{"compound": "a shorted capacitor of polar (Pca21) Hf0.5Zr0.5O2 (001) between Mo(110) electrodes", "system": "8 cation planes thick, ordered alloy, bcc Mo strained to fit the film, abrupt single-domain model, polarization counted from cubic fluorite, polarized from bottom to top, with one O vacancy between cation planes 4 and 5 from the bottom, on a site that is threefold in the bulk, one per 79 Å², neutral cell, planes counted from the interface that the polarization points away from", "method": "r²SCAN+rVV10", "remark": "not checked against measurements", "out-of-plane polar shift between the cation and anion sublattices at cation layer 2 [angstrom]": 0.26, "out-of-plane polar shift between the cation and anion sublattices at cation layer 3 [angstrom]": 0.28, "out-of-plane polar shift between the cation and anion sublattices at cation layer 4 [angstrom]": 0.28, "out-of-plane polar shift between the cation and anion sublattices at cation layer 5 [angstrom]": 0.29, "out-of-plane polar shift between the cation and anion sublattices at cation layer 6 [angstrom]": 0.30, "out-of-plane polar shift between the cation and anion sublattices at cation layer 7 [angstrom]": 0.29}
{"compound": "a shorted capacitor of polar (Pca21) Hf0.5Zr0.5O2 (001) between W(110) electrodes", "system": "8 cation planes thick, ordered alloy, bcc W strained to fit the film, abrupt single-domain model, polarization counted from cubic fluorite, with 1/2 O added for each outermost cation at its top interface, polarized toward the top interface, planes counted from the interface that the polarization points away from", "method": "r²SCAN+rVV10", "remark": "not checked against measurements", "out-of-plane polar shift between the cation and anion sublattices at cation layer 2 [angstrom]": 0.27, "out-of-plane polar shift between the cation and anion sublattices at cation layer 3 [angstrom]": 0.28, "out-of-plane polar shift between the cation and anion sublattices at cation layer 4 [angstrom]": 0.29, "out-of-plane polar shift between the cation and anion sublattices at cation layer 5 [angstrom]": 0.29, "out-of-plane polar shift between the cation and anion sublattices at cation layer 6 [angstrom]": 0.29, "out-of-plane polar shift between the cation and anion sublattices at cation layer 7 [angstrom]": 0.29}
{"compound": "CoSi2(001)/Pca2_1-Hf0.5Zr0.5O2(001)/CoSi2(001) junction in short circuit with Si termination of both electrodes", "system": "10 cation planes thick, ordered alloy, fluorite-type CoSi2 strained to fit the film, abrupt single-domain model, polarization counted from cubic fluorite, planes counted from the interface that the polarization points away from", "method": "r²SCAN+rVV10", "remark": "not checked against measurements; the electrode is strained by up to 5.1%", "out-of-plane polar shift between the cation and anion sublattices at cation layer 2 [angstrom]": 0.29, "out-of-plane polar shift between the cation and anion sublattices at cation layer 3 [angstrom]": 0.29, "out-of-plane polar shift between the cation and anion sublattices at cation layer 4 [angstrom]": 0.29, "out-of-plane polar shift between the cation and anion sublattices at cation layer 5 [angstrom]": 0.29, "out-of-plane polar shift between the cation and anion sublattices at cation layer 6 [angstrom]": 0.29, "out-of-plane polar shift between the cation and anion sublattices at cation layer 7 [angstrom]": 0.29}
{"compound": "zero-bias (short-circuit) FE-Hf0.5Zr0.5O2(001) (Pca2_1) capacitor with two VO2-terminated SrVO3(001) contacts", "system": "8 cation planes thick, ordered alloy, cubic perovskite SrVO3 strained to fit the film, abrupt single-domain model, polarization counted from cubic fluorite, planes counted from the interface that the polarization points away from", "method": "r²SCAN+rVV10", "remark": "not checked against measurements; the electrode is strained by up to 6.8%; an electrode reconstructed", "out-of-plane polar shift between the cation and anion sublattices at cation layer 2 [angstrom]": 0.27, "out-of-plane polar shift between the cation and anion sublattices at cation layer 3 [angstrom]": 0.30, "out-of-plane polar shift between the cation and anion sublattices at cation layer 4 [angstrom]": 0.30, "out-of-plane polar shift between the cation and anion sublattices at cation layer 5 [angstrom]": 0.30, "out-of-plane polar shift between the cation and anion sublattices at cation layer 6 [angstrom]": 0.31, "out-of-plane polar shift between the cation and anion sublattices at cation layer 7 [angstrom]": 0.34}